{"formula": "Sr2LaAu6", "sg": "P6/mmm", "xc": "DFT (r2SCAN)", "remark": "metallic, and in good metals electrons carry most of the heat", "bulk over shear modulus": 3.84, "longitudinal sound speed [km/s]": 2.86, "transverse sound speed [km/s]": 1.26, "mean sound speed [km/s]": 1.42, "Debye temperature [K]": 144, "minimum lattice thermal conductivity [W/(m K)]": 0.35}
{"formula": "V2Pd9Ga", "sg": "P4/mmm", "xc": "DFT (r2SCAN)", "states at the Fermi level per eV per atom of its element (V 3d)": 1.09, "states at the Fermi level per eV per atom of its element (Pd 4d)": 0.42, "states at the Fermi level per eV per atom of its element (Ga 4s)": 0.055, "states at the Fermi level per eV per atom of its element (Ga 4p)": 0.14}
{"formula": "Ta2Nb10Sn3As", "sg": "Pmmm", "xc": "DFT (r2SCAN)", "calculated band gap [eV]": 0.00}
{"formula": "Pb3SnI2Br6", "sg": "C2/m", "xc": "r2SCAN+rVV10", "calculated band gap [eV]": 2.25}